Q: What does DFT-HSE06 give for a F interstitial (F_i) in monoclinic hafnium dioxide (#14) (spin-polarized, total moment 1 μB at charge state 0 and 0 μB at charge state -1, not the lowest-energy structure but a metastable one at charge state -1) (remark: such values missed their lab check)?
A: The emission FWHM at 0 K for electron capture in charge state 0 is 0.63 eV.

Q: What does DFT-r2SCAN give for a K atom occupying a Ga lattice site (K_Ga) in wurtzite gallium(III) nitride (#186) (net magnetization 1 μB (q = -1), 0 μB (q = -2)) (remark: such values missed their lab check)?
A: The emission FWHM at 0 K for electron capture in charge state -1 is 0.39 eV and the FWHM at 0 K of the luminescence from hole capture by a centre of charge -2 is 0.28 eV.

Task: estimate the DD-r2SCAN result for an Ir interstitial (Ir_i) in α-quartz silicon dioxide (spin-polarized, total moment 0 μB at charge state -1 and 1 μB at charge state -2, not the lowest-energy structure but a metastable one at charge state -1) (remark: such values missed their lab check).
Answer: emission FWHM at 0 K for electron capture in charge state -1 0.64 eV and FWHM at 0 K of the luminescence from hole capture by a centre of charge -2 0.58 eV

Task: estimate the DFT-HSE06 result for a Mo atom occupying a Zr lattice site (Mo_Zr) in m-zirconium oxide (net magnetization 0 μB (q = +2), 1 μB (q = +1)) (remark: the host also self-traps holes; such values missed their lab check).
Answer: FWHM at 0 K of the luminescence from hole capture by a centre of charge +1 0.52 eV

Task: estimate the DD-r2SCAN result for a F atom occupying a C lattice site (F_C) in 4H-carborundum (#186) (quasi-cubic C site, spin moment 1 μB in charge state +2 and 0 μB in charge state +1) (remark: one charge is never the lowest (negative U); such values missed their lab check).
Answer: emission FWHM at 0 K for electron capture in charge state +2 0.32 eV

Q: What does HISS give for a N atom occupying an O lattice site (N_O) in β-gallia (on O bonded to 3 Ga at 1.87 Å on average, magnetization 1 μB per cell at charge +2 and 0 μB per cell at charge +1, not the lowest-energy form at charge +2) (remark: such values missed their lab check)?
A: The emission FWHM at 0 K for electron capture in charge state +2 is 0.61 eV.

Task: estimate the DD-r2SCAN result for a vacancy of O in cubic Y2O3 (Ia-3) (net spin 0 μB at charge +2 and 1 μB at charge +1) (remark: the host also self-traps holes; such values missed their lab check).
Answer: FWHM at 0 K of the luminescence from hole capture by a centre of charge +1 0.50 eV

Q: What does DFT-HSE06 give for interstitial H in C (Fd-3m) (net spin 0 μB at charge +1 and 1 μB at charge 0) (remark: such values missed their lab check)?
A: The emission FWHM at 0 K for electron capture in charge state +1 is 0.90 eV.

Q: What does HISS give for a Si vacancy (V_Si) in hafnium orthosilicate (#141) (net magnetization 3 μB (q = +1), 2 μB (q = 0)) (remark: the same atoms are lower as another defect; the spin is unsure; such values missed their lab check)?
A: The emission FWHM at 0 K for electron capture in charge state +1 is 0.55 eV.

Q: What does HISS give for a Fe atom occupying an Al lattice site (Fe_Al) in alpha-aluminium oxide (spin-polarized, total moment 2 μB at charge state +1 and 3 μB at charge state 0, not the lowest-energy structure but a metastable one at charge state 0) (remark: a lower electronic state was found; such values missed their lab check)?
A: The emission FWHM at 0 K for electron capture in charge state +1 is 0.86 eV.

Task: estimate the DFT-HSE06 result for the vacancy–F complex (V_Si–F_i) in zinc-blende GeSi (chemically ordered alloy, total spin moment of 2 μ_B in the -1 charge state and 1 μ_B in the -2 charge state) (remark: the same atoms are lower as another defect; the spin is unsure; such values missed their lab check).
Answer: FWHM at 0 K of the luminescence from hole capture by a centre of charge -2 0.11 eV

Task: estimate the DFT-r2SCAN result for Ge on N's site in wurtzite AlN (P63mc) (net spin 1 μB at charge +4 and 2 μB at charge +3) (remark: one charge is never the lowest (negative U); an unsure charge correction; such values missed their lab check).
Answer: emission FWHM at 0 K for electron capture in charge state +4 0.57 eV

Q: What does DFT-HSE06 give for a nitrogen–silicon divacancy (V_N–V_Si) in β-trisilicon tetranitride (3-coordinate N site, mean N–Si bond length 1.73 Å, spin-only moments 1 μB (charge -2) and 0 μB (charge -3)) (remark: one charge is never the lowest (negative U); such values missed their lab check)?
A: The emission FWHM at 0 K for electron capture in charge state -2 is 0.60 eV and the FWHM at 0 K of the luminescence from hole capture by a centre of charge -3 is 0.48 eV.

Task: estimate the HISS result for a Ga atom occupying a Hf lattice site (Ga_Hf) in hafnium zirconate (#7) (spin-polarized, total moment 2 μB at charge state +1 and 1 μB at charge state 0, not the lowest-energy structure but a metastable one at charge state 0) (remark: the same atoms are lower as another defect; such values missed their lab check).
Answer: emission FWHM at 0 K for electron capture in charge state +1 0.53 eV

Q: What does DD-r2SCAN give for an oxygen divacancy (V_O–V_O) in c-indium sesquioxide (spin-polarized, total moment 1 μB at charge state +3 and 0 μB at charge state +2, not the lowest-energy structure but a metastable one at charge state +3) (remark: one charge is never the lowest (negative U); the pair isn't bound at some charges; such values missed their lab check)?
A: The emission FWHM at 0 K for electron capture in charge state +3 is 0.36 eV.

Q: What does HISS give for an Ag atom occupying a Ga lattice site (Ag_Ga) in indium gallium zinc oxide (#10) (cation-ordered structure, total magnetic moment 1 μB for q = -1 and 0 μB for q = -2) (remark: such values missed their lab check)?
A: The FWHM at 0 K of the luminescence from hole capture by a centre of charge -2 is 0.50 eV.